Computed values

## K₂CdGeO₄ (I-4)
r²SCAN results
remark: doubtful
harmonic average of the effective mass of holes over crystal directions: 5.070 m0

## Ge₂TiCl₈ (C2/m)
GLLB-SC results
harmonic average of the effective mass of holes over crystal directions: 0.723 m0

## ordered Mo₀.₂₅W₀.₇₅S₃ (P4)
TM results
harmonic average of the effective mass of holes over crystal directions: 2.213 m0

## Li2BaSrAs2 (P-3m1)
N12 results
harmonic average of the effective mass of holes over crystal directions: 0.159 m0
Hill-averaged shear modulus G_H: 29.27 GPa
Young's modulus E in the Hill approximation: 69.91 GPa
single-crystal elastic constant C11: 83.89 GPa
single-crystal elastic constant C12: 16.01 GPa

## ScIn₂N₃ (Cmc2₁)
DFT-LDA results
harmonic average of the effective mass of holes over crystal directions: 0.762 m0

## ZnHfN₂ (I4₁/amd)
AM05 results
harmonic average of the effective mass of holes over crystal directions: 0.567 m0

## CsNaCdSe₂ (I-4m2)
r2SCAN+D3(BJ) results
harmonic average of the effective mass of holes over crystal directions: 0.620 m0

## Cs3RbTe2 (P-4m2)
vdW-DF3-opt1 results
harmonic average of the effective mass of holes over crystal directions: 1.735 m0
Hill-averaged shear modulus G_H: 4.04 GPa
Young's modulus E in the Hill approximation: 10.93 GPa
single-crystal elastic constant C11: 17.78 GPa
single-crystal elastic constant C12: 10.38 GPa

## NiPtGeO6 (Cm)
rVV10 results
harmonic average of the effective mass of holes over crystal directions: 2.528 m0
Hill-averaged shear modulus G_H: 45.44 GPa
Young's modulus E in the Hill approximation: 114.7 GPa
max. Γ phonon freq. (computed cell): 584.6 cm^-1
mixing energy relative to Ni₂GeO₆ and Pt₂GeO₆ in the C2/m structure: 10.23 meV per atom
Poisson's ratio ν_H in the Hill approximation: 0.262

## Ga6P3SbAs2 (Cm)
r²SCAN results
harmonic average of the effective mass of holes over crystal directions: 0.195 m0
mixing energy relative to Ga₂PAs and Ga₂PSb in the Cm structure: 13.98 meV per atom

## Al₃B₂P₃As₂ (R3m)
GGA-PBEsol results
harmonic average of the effective mass of holes over crystal directions: 0.341 m0
Hill-averaged shear modulus G_H: 55.71 GPa
Young's modulus E in the Hill approximation: 140.0 GPa
single-crystal elastic constant C11: 168.0 GPa
single-crystal elastic constant C12: 50.16 GPa

## ScInAl₂N₄ (P2/m)
MS2 results
harmonic average of the effective mass of holes over crystal directions: 0.569 m0

## Li₂CaMgBrCl₅ (P1)
r2SCAN+D3(BJ) results
remark: doubtful
harmonic average of the effective mass of holes over crystal directions: 2.047 m0

## Fr₂Li₃I₅ (C2/m)
r2SCAN+D3(BJ)-ATM results
harmonic average of the effective mass of holes over crystal directions: 0.929 m0

## KAgO (P4/nmm)
TASK results
remark: doubtful
harmonic average of the effective mass of holes over crystal directions: 2.543 m0

## Cd₅ZnS₄Se₂ (P3m1)
r²SCAN results
harmonic average of the effective mass of holes over crystal directions: 0.409 m0